Calculated properties

* In2NbVO8 in P2: PET-OMAD-S (machine-learned potential) bulk modulus 165 GPa